compound	space group	system	method	result
FePTe	No. 14	(001) surface, 8.2 Å film	DFT (r2SCAN)	avg. NN distance r_NN 2.273 Å; z_max − z_min of the slab's atomic positions 6.913 Å; shortest interatomic distance 2.106 Å
Ca₂Pd₂Cu	-	(100)-cut slab, about 7 Å thick (on the ordered crystal's own axes), with Ba for the outermost Ca	DFT-PBEsol	avg. NN distance r_NN 2.657 Å; height difference Δz between the highest and lowest atoms 7.172 Å; d_NN between a substituted site and the rest of the film 2.989 Å
MgVN₂	No. 166	(101̄0) surface, 5.0 Å film	DFT (r2SCAN)	avg. NN distance r_NN 1.861 Å; z_max − z_min of the slab's atomic positions 5.679 Å; shortest interatomic distance 1.666 Å
LaNiCu₂	No. 2	(001) surface, 12.0 Å film	DFT (r2SCAN)	avg. NN distance r_NN 2.531 Å; z_max − z_min of the slab's atomic positions 9.915 Å; shortest interatomic distance 2.388 Å
Ti₃AsSe₃	No. 176	(0001) surface, 8.8 Å film	DFT (r2SCAN)	avg. NN distance r_NN 2.481 Å; z_max − z_min of the slab's atomic positions 8.004 Å; shortest interatomic distance 2.427 Å
ScPdCu	No. 63	(100) surface, 8.5 Å film	DFT (r2SCAN)	avg. NN distance r_NN 2.621 Å; z_max − z_min of the slab's atomic positions 6.394 Å; shortest interatomic distance 2.556 Å
AuGa	Pnma	(110) surface, 7.8 Å film	DFT (r2SCAN)	avg. NN distance r_NN 2.527 Å; z_max − z_min of the slab's atomic positions 6.789 Å; shortest interatomic distance 2.448 Å
LaZrCu	No. 63	(001) surface, 9.9 Å film	DFT (r2SCAN)	avg. NN distance r_NN 2.808 Å; z_max − z_min of the slab's atomic positions 7.717 Å; shortest interatomic distance 2.727 Å